First-principles data

CoAgCu2 (R3m), (11-20) facet, 3.9 Å thick film; r²SCAN; mean nearest-neighbor separation 2.437 Å; vertical distance between the film's topmost and bottommost nuclei 2.987 Å; closest atom–atom distance 2.112 Å
HfNi2Te3 (C2/m), (1 1 0) facet, 11.2 Å thick film; r²SCAN; mean nearest-neighbor separation 2.550 Å; vertical distance between the film's topmost and bottommost nuclei 11.49 Å; closest atom–atom distance 2.420 Å